Simulation summary

clean (0001) surface of ruthenium, reaction Ru(PhEt)(Et-chd) → Ru(PhEt)* + Et-chd* (Ru(PhEt)(Et-chd) = (1-ethyl-1,4-cyclohexadiene)(ethylbenzene)ruthenium) at a full inhibitor layer of aniline (bound by aniline → C6H6N* + ½ H2; 1.9 per nm²), less one molecule per cell,, 1.57 nm² cell
functional: optB88-vdW//r2SCAN+rVV10
remark: not checked against measurements
reaction energy (from the separated reactants to the adsorbed products): -2.76 eV

loss of one H atom from adsorbed NHN to the Ir(211) surface, leaving N2* and H*
functional: rev-vdW-DF2
remark: not checked against measurements
reaction energy (each species adsorbed separately): -0.95 eV

bare W(110), reaction Mo(MeCp)(CO)2(NO) → Mo(MeCp)(CO)(NO)* + CO* (Mo(MeCp)(CO)2(NO) = dicarbonyl(methylcyclopentadienyl)(nitrosyl)molybdenum) at a full inhibitor layer of (dimethylamino)trimethylsilane (bound by SiMe3(NMe2) → SiC5H14N* + ½ H2; 2.0 per nm²), 1.48 nm² cell
functional: rev-vdW-DF2//r2SCAN+rVV10
remark: not checked against measurements; other bonds change too; the inhibitors move aside, over an unknown barrier
reaction energy (from the separated reactants to the adsorbed products): -7.01 eV

AlN(0001) slab in which three of every four top aluminum atoms carry NH2 and the fourth carries NH3, reaction N-H* + MoCp2H2 → N-MoH(C5H5)2* + H2 (MoCp2H2 = bis(cyclopentadienyl)dihydridomolybdenum), 1.00 nm² cell
functional: rev-vdW-DF2//r2SCAN+rVV10
remark: not checked against measurements; other bonds change too; the polar slab has an unscreened field
reaction energy (from the separated reactants to the separated products): 1.73 eV

RuAl(110) with a terrace F coverage of 9.0 nm⁻², etch step *AlF2 + *F → AlF3(g) (the Al is an adatom, and takes F from the terrace), 1.00 nm² cell
functional: r2SCAN+rVV10
remark: not checked against measurements; its electronic state is in doubt; other bonds change too; r2SCAN+rVV10's magnetism here may be an artefact
reaction energy (to the separated products): 1.20 eV
reaction energy (to the adsorbed products, before desorption): -0.74 eV

the reaction Ti(NH)Cl4* → Ti(NH)Cl3* + Cl* on N/Ti-terminated TiN(100)
functional: RPBE//rev-vdW-DF2
remark: this method puts whole depositions too far uphill
reaction energy (each species adsorbed separately): -0.71 eV

loss of one Cl atom from adsorbed MoCl2 to the Mo(110) surface, leaving MoCl* and Cl*
functional: rev-vdW-DF2
remark: this method puts whole depositions too far uphill
reaction energy (each species adsorbed separately): 0.04 eV

reaction Ti(CH3CH(CH2)CH3)CpCl2* + H* → TiCpCl2* + CH3CH(CH3)CH3* on Al-terminated Al3Ti(110)
functional: rev-vdW-DF2
remark: this method puts whole depositions too far uphill
reaction energy (each species adsorbed separately): -1.37 eV

loss of one H atom from adsorbed AlH2F to the Rh(111) surface, leaving AlHF* and H*
functional: r2SCAN+rVV10//rev-vdW-DF2
remark: this method puts whole depositions too far uphill; a bond is so stretched that an adsorbate may be little more than its pieces; the slab's lower magnetic state isn't used
reaction energy (each species adsorbed separately): -0.03 eV

Cu(100) with 1.0 F per nm² on its terrace, etch step *Cu + *F → CuF(g) (the Cu is an adatom, and takes F from the terrace), 1.01 nm² cell
functional: RPBE//r2SCAN+rVV10
remark: not checked against measurements
reaction energy (to the separated products): 2.03 eV
reaction energy (to the adsorbed products, before desorption): 0.02 eV
desorption energy of the gaseous product: 2.01 eV

reaction Al(C2H5)2(Cp)* → Al(C2H5)(Cp)* + C2H5* on Al/Co-terminated CoAl(110)
functional: rev-vdW-DF2
remark: this method puts whole depositions too far uphill
reaction energy (each species adsorbed separately): -0.33 eV

amorphous SiO2 with 4.1 OH per nm², reaction Ru(tmm)(CO)3 → Ru(tmm)(CO)2* + CO (Ru(tmm)(CO)3 = tricarbonyl(trimethylenemethane)ruthenium) at a full inhibitor layer of 2,2,6,6-tetramethyl-3,5-heptanedione (enol) (bound by Hthd + OH* → C11H19O2* + H2O; 1.4 per nm²), 1.45 nm² cell
functional: rev-vdW-DF2//r2SCAN+rVV10
remark: not checked against measurements; one patch of a glass that a learned potential made; the reference layer relaxed to a lower form; the slab has a lower form
reaction energy (from the separated reactants to the adsorbed products): 1.47 eV